Q: What does r2SCAN give for H diffusion along the coincidence interface of Ru(0001) with Ta-terminated WC-type TaN(0001) (matched at 16:13 surface cells, rotated by 13.9°, TaN strained by 2.2% and 2.2%) (remark: this method missed its lab check; an idealized interface)?
A: The solute segregation energy from the preferred site in bulk ruthenium (negative for binding) is -0.56 eV.

Task: estimate the HSE06 result for a defect pair of Cl substituting for C and vanadium substituting for Si in 4H-SiC (on the hexagonal site of C and the hexagonal site of Si, net spin 2 μB at charge 0 and 3 μB at charge -1, in a metastable form at charge 0) (remark: the spin is unsure; depends on the cell's size).
Answer: (-/0) defect level above the top of the valence band 2.79 eV and (-/0) defect level below the bottom of the conduction band 0.36 eV

Q: What does PBEsol ΔSCF on r2SCAN+rVV10 geometries give for a C atom (in a molecule with no bond to the surface; bonded to 3 H and N; one of 4 alike) of intact adsorbed SiMe2(NMe2)2 on (0001)-oriented α-Al<sub>2</sub>O<sub>3</sub> with its surface hydroxylated to 15.3 bridging OH per nm² (coverage 0.73 per nm²) (remark: its lab check passed, but had no case like this)?
A: The C 1s binding energy (referenced to the vacuum level of the adsorbate-free surface, calibrated to one measured line) is 290.20 eV.

Task: estimate the r2SCAN result for the (101) surface of IrO<sub>2</sub> (P4<sub>2</sub>/mnm, tetragonal) (rutile-type structure, 15.5 Å slab, relaxed in the 1×1 cell, cut between atomic planes 0.99 Å apart, with O outermost on both sides, for the O atom 1.52 Å below the outermost atom).
Answer: vertical shift from the bulk lattice site (positive towards the vacuum) 0.02 Å, magnitude of the lateral shift from the unrelaxed bulk position 0.05 Å, Bader effective charge Q -0.94 e and shortest oxygen-iridium distance 1.988 Å

Task: estimate the HSE06 on r2SCAN geometries result for an O atom (bonded to 2 Ga and 1 Zn; 3.01 Å from the defect) at an O vacancy (charge 0; the missing O was bonded to 3 Ga; nearest metals Ga at 1.5 Å, Ga at 1.6 Å, Ga at 2.1 Å, Ga at 3.6 Å and Ga at 3.7 Å) in gallium zinc oxide (amorphous, 5 Ga per 1 Zn) (remark: such values missed their lab check; a learned potential made the glass).
Answer: ¹⁷O quadrupolar coupling constant C_Q 5.73 MHz

Task: estimate the rev-vdW-DF2 with HSE06 band edges result for Ag substituting for Dy in cubic Dy<sub>2</sub>O<sub>3</sub> (on the 8a site with 6 O neighbours at a mean 2.28 Å, with the pure elements as reservoirs) (remark: the guest's 4f shell is frozen; not checked against measurements).
Answer: midgap formation energy 9.09 eV and defect charge state q (E<sub>F</sub> at midgap) -2 e

Task: estimate the r2SCAN+rVV10 result for B3-type AlN with cation-site occupancies of 16.7% Li and 16.7% Ta (stress-free, one quasi-random Al32Li8Ta8N48 cell).
Answer: CN_eff(Al) 3.8, d<sub>mean</sub>(Al), bond length 1.888 Å, CN_eff(Ta) 3.9, d<sub>mean</sub>(Ta), bond length 1.939 Å, CN_eff(Li) 3.7 and d<sub>mean</sub>(Li), bond length 2.045 Å

Task: estimate the PBEsol result for Ir<sub>54</sub>Ta<sub>36</sub>N<sub>10</sub> as a non-crystalline solid (melt-quenched) (remark: a learned potential made the glass).
Answer: min. N–N NN distance 2.44 Å, d<sub>min</sub>(N–Ta) 1.97 Å, d<sub>min</sub>(N–Ir) 1.97 Å, min. Ta–Ta NN distance 2.85 Å, d<sub>min</sub>(Ta–Ir) 2.42 Å and min. Ir–Ir NN distance 2.42 Å

Task: estimate the HSE06 on r2SCAN geometries result for a Ga atom (neighbours O at 1.91, 1.93, 1.95 and 2.05 Å; H at 1.59 Å; nearest metal Ga at 3.00 Å; 1.59 Å from the defect) at an O vacancy holding one H (charge -1; as H on metal; the missing O was bonded to 1 In, 1 Ga and 1 Zn; nearest metals Zn at 1.5 Å, Ga at 1.8 Å, In at 2.0 Å, Ga at 2.7 Å and Zn at 3.5 Å) in amorphous indium gallium zinc oxide with an atomic ratio of In:Ga:Zn = 2:1:1 (remark: such values missed their lab check; a learned potential made the glass; the structure isn't a minimum in HSE06; it may ionize in a larger cell; metals trap two of the electrons, and in HSE06 such forms are almost never as stable as charge +1; the sign means little, as η is near 1).
Answer: NQCC C_Q for Ga-71 -16.3 MHz and asymmetry η<sub>Q</sub> of the quadrupole coupling tensor 0.90

Task: estimate the PBEsol result for Ba-substituted m-phase HfO<sub>2</sub> (P21/c) with a Ba cation fraction of 6.25% and a compensating O-vacancy fraction of 3.12% (clamped to the polar phase's (111) plane at +2% biaxial strain, in its own lowest orientation, one quasi-random Hf30Ba2O62 cell) (remark: not checked against measurements; the monoclinic phase is strongly distorted).
Answer: shortest pseudocubic lattice parameter 5.100 Å, b<sub>pc</sub> (a<sub>pc</sub> ≤ b<sub>pc</sub> ≤ c<sub>pc</sub>) 5.209 Å and max(a<sub>pc</sub>, b<sub>pc</sub>, c<sub>pc</sub>) 5.433 Å

Task: estimate the harmonic transition-state theory on optB88-vdW//rev-vdW-DF2 result for the reaction hfac* + CH3OH* → Hhfac* + CH3O* on Ir(100) (Hhfac: hexafluoroacetylacetone (enol), hfac: hexafluoroacetylacetonate) (remark: the same calculation in rev-vdW-DF2 missed its lab check on barriers).
Answer: log10 k<sub>fwd</sub> (s⁻¹ per site, unit coverages) at 200 °C 8.7, log10 k<sub>fwd</sub> (s⁻¹ per site, unit coverages) at 300 °C 9.2, log10 k<sub>fwd</sub> (s⁻¹ per site, unit coverages) at 400 °C 9.5 and base-10 logarithm of the per-site reverse rate constant in s⁻¹ at 300 °C and unit coverages 7.6

Q: What does optB88-vdW//rev-vdW-DF2 give for the reaction NiCp(NO)* → Ni(Cp)* + NO* on Al/Ni-terminated NiAl(110) precovered with 2.1 CH3CH(CH2)CH3 per nm² (0.94 nm² cell) (remark: the same calculation in rev-vdW-DF2 missed its lab check on clean surfaces' barriers)?
A: The activation energy from the adsorbed reactant is 0.80 eV, the saddle-point energy with respect to the gaseous reactant is -1.67 eV and the E<sub>TS</sub>(covered) − E<sub>TS</sub>(clean), both relative to the gas phase is -0.05 eV.

Task: estimate the LAK on r2SCAN geometries result for an O atom (bonded to 2 Ga and 1 Zn; to 2 Ga and 2 Zn without the defect; 3.15 Å from the defect) at an O vacancy (charge +2; the missing O was bonded to 1 Ga and 3 Zn; nearest metals Zn at 2.0 Å, Zn at 2.0 Å, Ga at 2.2 Å, Zn at 2.8 Å and Ga at 3.0 Å) in amorphous indium gallium zinc oxide with an atomic ratio of In:Ga:Zn = 1:3:6 (remark: such values missed their lab check; a learned potential made the glass; includes a lasting rearrangement of the glass).
Answer: ¹⁷O quadrupolar coupling constant C_Q 4.07 MHz

Q: What does PBEsol at r2SCAN's lattice give for a substitutional O dopant in C (Fd-3m, cubic) (charge -1, Cs but nearly C2v symmetry)?
A: The average distance between the defect O atom and 2 neighboring C atoms is 1.411 Å.

Q: What does optB88-vdW//rev-vdW-DF2 give for the reaction Ru(PhEt)(chd)* → Ru(cyclo[C(CH2CH2)CHCHCHCHCH])(chd)* + H* on Ru(10-15) precovered with 5.9 NH per nm² (1.69 nm² cell, PhEt: ethylbenzene, chd: 1,3-cyclohexadiene) (remark: the same calculation in rev-vdW-DF2 missed its lab check on clean surfaces' barriers; the layer rearranges into a higher form than its reference, and a lower one may exist; the search may have missed a lower arrangement of the layer)?
A: The saddle-point energy with respect to the gaseous reactant is -1.84 eV and the E<sub>TS</sub>(covered) − E<sub>TS</sub>(clean), both relative to the gas phase is 2.94 eV.

Q: What does RPBE//rev-vdW-DF2 give for the reaction SiHN(C(CH3)(NCH3))(CH3)* → Me-amd* + SiH* on Co(0001) (Me-amd: N,N'-dimethylacetamidinate)?
A: The activation energy from the adsorbed reactant is 0.25 eV.

Q: What does LDA give for an antiparallel bilayer of GaSe-type AlTe sliding from AbbA BaaB to AbbA CbbC stacking (sites lettered from the bottom, anions in capitals) (remark: not checked against measurements; the LDA lacks long-range dispersion)?
A: The interlayer binding energy (in AbbA BaaB stacking) is 8.96 meV/Å².

Task: estimate the HSE06 ΔSCF on r2SCAN geometries result for an In atom (with a share of the trapped electrons; neighbours O at 2.21, 2.26, 2.50 and 2.52 Å; nearest metal In at 2.91 Å; 2.82 Å from the defect) at interstitial H (charge -1; as a hydroxyl; nearest metals Ga at 2.3 Å, Ga at 2.3 Å, Ga at 2.7 Å, In at 2.8 Å and In at 2.9 Å) in amorphous indium gallium zinc oxide with an atomic ratio of In:Ga:Zn = 2:3:1 (remark: not checked against measurements; a learned potential made the glass; metals trap two of the electrons, and in HSE06 such forms are almost never as stable as charge +1; without the cell's charged background, about 0.2 eV higher per unit of positive charge).
Answer: In 3d core-level binding energy shift relative to the In average in the defect-free film -0.35 eV

Q: What does r2SCAN+rVV10 give for a shorted capacitor of tetragonal (P4mm) BaTiO3 (001) between Pt(001) electrodes (17 cation planes thick, ending in BaO, at -3% biaxial strain, fcc Pt strained to fit the film, abrupt single-domain model) (remark: not checked against measurements)?
A: The out-of-plane polarisation P<sub>⊥</sub> (film-centre structure, zero field) is 54.5 μC/cm², the electric flux density at the center of the film is 54.9 μC/cm², the ε<sub>zz</sub> at the film center (relative to bulk at the same in-plane lattice) is 0.4 % and the average out-of-plane polar cation–anion displacement in the bulk is 0.24 Å.

Task: estimate the HSE06 result for a defect pair of Hf substituting for Si and Zr substituting for Si in α-quartz SiO<sub>2</sub> (P3<sub>2</sub>21, trigonal) (charge +1, spin 1/2, about C1 symmetry, nucleus: Si with 4 O at 1.60 to 1.62 Å, 3.28 Å from the atom with the most spin) (remark: the isotropic part lacks core polarization).
Answer: ²⁹Si isotropic hf coupling (A<sub>xx</sub> + A<sub>yy</sub> + A<sub>zz</sub>)/3 1.47 MHz and ²⁹Si dipolar hyperfine coupling T (A∥ = a<sub>iso</sub> + 2T) -0.43 MHz

Q: What does r2SCAN on HSE06 geometries give for a defect pair of a substitutional Bi dopant and a substitutional Zn dopant in diamond cubic Si (Fd-3m, cubic) (charge 0, spin 1/2, about Cs symmetry, nucleus: Si with 3 Si at 2.33 to 2.35 Å and 1 Bi at 2.63 Å, 6.25 Å from the atom with the most spin) (remark: probably depends on the cell's size; the isotropic part lacks core polarization)?
A: The ²⁹Si isotropic hf coupling (A<sub>xx</sub> + A<sub>yy</sub> + A<sub>zz</sub>)/3 is -4.52 MHz and the ²⁹Si dipolar hyperfine coupling T (A∥ = a<sub>iso</sub> + 2T) is -3.27 MHz.

Task: estimate the r2SCAN result for antipolar Pbca ZrO<sub>2</sub> co-doped with 6.25% Sc on the cation sublattice and 3.12% Cl on the anion sublattice (stress-free, one quasi-random Zr30Sc2O62Cl2 cell) (remark: not checked against measurements).
Answer: shortest pseudocubic lattice parameter 5.070 Å, b<sub>pc</sub> (a<sub>pc</sub> ≤ b<sub>pc</sub> ≤ c<sub>pc</sub>) 5.124 Å and max(a<sub>pc</sub>, b<sub>pc</sub>, c<sub>pc</sub>) 5.296 Å

Q: What does r2SCAN give for InN (P63mc) with S on 2.78% of the N sites (8.9×10²⁰ cm⁻³) (periodic array of neutral dopants, at the undoped r2SCAN lattice, no spin-orbit coupling) (remark: not checked against measurements)?
A: The Fermi energy measured from the bottom of the conduction band in the dopant-free host with as many added electrons and a uniform neutralizing background is 1.585 eV.

Q: What does PBE0-D4//rev-vdW-DF2 give for Ru(GeCl<sub>3</sub>)<sub>2</sub>(CO)<sub>4</sub>(s) (molecular crystal, space group P21/c, 2 formula units per primitive cell) (remark: the same calculation in rev-vdW-DF2 missed its lab check on differences between like compounds; melting and decomposition are ignored; this method overstates metal-organics' vapor pressures, on average over tenfold; a very soft mode may overstate the entropy and pressure)?
A: The log10 of the vapor pressure in Pa at 25 °C is -2.3, the log10 of the vapor pressure in Pa at 50 °C is -0.7, the log10 of the vapor pressure in Pa at 100 °C is 1.7, the log10 of the vapor pressure in Pa at 150 °C is 3.6 and the equilibrium sublimation temperature at p = 1 Torr is 383 K.